{"compound": "Th2BiTe", "space_group": "P4/mmm, tetragonal", "method": "r2SCAN+rVV10", "volume [Å³/atom]": 29.4}
{"compound": "CaBeB2O5", "space_group": "C2", "method": "HSE06", "calculated least direct gap [eV]": 7.30}
{"compound": "ordered GaAs0.25P0.75", "space_group": "P-43m, cubic", "method": "r2SCAN", "bulk modulus [GPa]": 84}
{"compound": "MgSc5O8", "space_group": "F-43m", "method": "r2SCAN", "phonon-limited resistivity at 300 K along the best direction in r2SCAN [μΩ cm]": 51.57, "ratio of the highest to the lowest resistivity by direction in r2SCAN": 1.00, "phonon-limited resistivity at 77 K by Ziman's formula in r2SCAN [μΩ cm]": 2.47, "rise of the phonon-limited resistivity with temperature at 300 K in r2SCAN [% per K]": 0.473, "Drude lifetime of the electrons at 300 K in r2SCAN [fs]": 15.7, "plasma energy in r2SCAN [eV]": 2.46}
{"compound": "GaSe", "space_group": "Pnnm", "observed": "GaSe (ε): band gap = 2.0 eV (298 K, direct)", "method": "HSE06", "calculated band gap [eV]": 2.30}
{"compound": "PtTe3", "space_group": "Ia-3d, cubic", "method": "r2SCAN+rVV10", "energy of formation [eV/atom]": -0.26}
{"compound": "Rb2CuScCl6", "space_group": "Fm-3m", "system": "temperature: 300", "method": "Boltzmann equation in r2SCAN+U+rVV10", "mean width of the phonons, as a share of their frequency, at 300 K by the Boltzmann equation in r2SCAN+U [%]": 24.28}
{"compound": "Zr3NiAl2N", "space_group": "Fd-3m, cubic", "system": "(110)-oriented surface, spin polarisation off", "method": "PBEsol", "surface energy [J/m2]": 2.22}